Computed values

Compound & Symmetry & Theory & Mass density [g/cc] & Energy relative to the most stable decomposition products [meV atom⁻¹] & Cohesive energy of the solid [eV atom⁻¹] \\
\hline
WTaMg2N5 & No. 8 & r2SCAN & 7.93 & 173 & 5.74 \\
Y2BrCl2 & C2/m & r2SCAN+rVV10 & 4.12 & 10 & 4.64 \\